First-principles data

ordered LiI0.5Cl0.5 (P4/mmm) | PET-OMAD-S (machine-learned potential) (remark: doubtful: the cell and its end members may not have kept one structure) | enthalpy of mixing ΔH_mix from the Fm-3m end members LiCl and LiI 78.62 meV/atom